crystal  space group  theory  result
WRu7  P-6m2  r2SCAN  5d orbital population per W atom (occupied states) 4.8; barycentre of the filled part of the W 5d band referenced to the Fermi energy -3.04 eV; 4d orbital population per Ru atom (occupied states) 7.2; barycentre of the filled part of the Ru 4d band referenced to the Fermi energy -3.05 eV
V2FePt9  P4/mmm  r2SCAN  3d orbital population per V atom (occupied states) 3.7; barycentre of the filled part of the V 3d band referenced to the Fermi energy -2.40 eV; 3d orbital population per Fe atom (occupied states) 6.3; barycentre of the filled part of the Fe 3d band referenced to the Fermi energy -4.32 eV; 5d orbital population per Pt atom (occupied states) 9.0; barycentre of the filled part of the Pt 5d band referenced to the Fermi energy -3.86 eV
YScRh2Ga4  Amm2  r2SCAN  4s orbital population per Ga atom (occupied states) 1.1; barycentre of the filled part of the Ga 4s band referenced to the Fermi energy -6.82 eV; 4p orbital population per Ga atom (occupied states) 2.2; barycentre of the filled part of the Ga 4p band referenced to the Fermi energy -3.03 eV
SrLaCuS3  Cmcm  r2SCAN  5d orbital population per La atom (occupied states) 1.9; 4f orbital population per La atom (occupied states) 0.2; band center ε_4f − E_VBM of occupied La states -1.49 eV; 3d orbital population per Cu atom (occupied states) 9.7; band center ε_3d − E_VBM of occupied Cu states -1.59 eV; 3p orbital population per S atom (occupied states) 5.0
Ta3TeI4Cl3  P3m1  r²SCAN+rVV10  5d orbital population per Ta atom (occupied states) 3.8; band center ε_5d − E_VBM of occupied Ta states -2.38 eV; 5s orbital population per Te atom (occupied states) 1.8; band center ε_5s − E_VBM of occupied Te states -10.85 eV; 5p orbital population per Te atom (occupied states) 4.1; band center ε_5p − E_VBM of occupied Te states -2.51 eV
InTa(PO4)2(SO4)  Cc  r2SCAN  5s orbital population per In atom (occupied states) 0.5; band center ε_5s − E_VBM of occupied In states -7.01 eV; 5p orbital population per In atom (occupied states) 0.8; band center ε_5p − E_VBM of occupied In states -5.22 eV; 5d orbital population per Ta atom (occupied states) 2.4; band center ε_5d − E_VBM of occupied Ta states -4.99 eV
Ta3WSe8  Cm  r²SCAN+rVV10  5d orbital population per Ta atom (occupied states) 3.9; 5d orbital population per W atom (occupied states) 5.0; barycentre of the filled part of the W 5d band referenced to the Fermi energy -2.73 eV; 4p orbital population per Se atom (occupied states) 4.3; barycentre of the filled part of the Se 4p band referenced to the Fermi energy -3.23 eV
Y5Co2Cu  I4/mcm  r2SCAN  4d orbital population per Y atom (occupied states) 2.1; barycentre of the filled part of the Y 4d band referenced to the Fermi energy -1.60 eV; 3d orbital population per Co atom (occupied states) 7.9; barycentre of the filled part of the Co 3d band referenced to the Fermi energy -1.94 eV; 3d orbital population per Cu atom (occupied states) 9.7; barycentre of the filled part of the Cu 3d band referenced to the Fermi energy -3.08 eV
C11H10N2O4  P-1  r²SCAN+rVV10  2p orbital population per C atom (occupied states) 2.6; band center ε_2p − E_VBM of occupied C states -5.08 eV; 1s orbital population per H atom (occupied states) 0.6; band center ε_1s − E_VBM of occupied H states -6.63 eV; 2p orbital population per O atom (occupied states) 4.6; band center ε_2p − E_VBM of occupied O states -3.85 eV
La3Au2Ga9  Immm  r2SCAN  5d orbital population per La atom (occupied states) 2.3; barycentre of the filled part of the La 5d band referenced to the Fermi energy -2.62 eV; 4f orbital population per La atom (occupied states) 0.2; barycentre of the filled part of the La 4f band referenced to the Fermi energy -1.88 eV; 5d orbital population per Au atom (occupied states) 9.5; barycentre of the filled part of the Au 5d band referenced to the Fermi energy -5.22 eV
La2AgGa  Fm-3m  r2SCAN  4s orbital population per Ga atom (occupied states) 1.3; barycentre of the filled part of the Ga 4s band referenced to the Fermi energy -5.77 eV; 4p orbital population per Ga atom (occupied states) 2.3; barycentre of the filled part of the Ga 4p band referenced to the Fermi energy -1.16 eV
YRh2Si4  Pnma  r2SCAN  4d orbital population per Y atom (occupied states) 2.5; barycentre of the filled part of the Y 4d band referenced to the Fermi energy -3.56 eV; 4d orbital population per Rh atom (occupied states) 8.4; barycentre of the filled part of the Rh 4d band referenced to the Fermi energy -3.80 eV; 3p orbital population per Si atom (occupied states) 2.7; barycentre of the filled part of the Si 3p band referenced to the Fermi energy -4.20 eV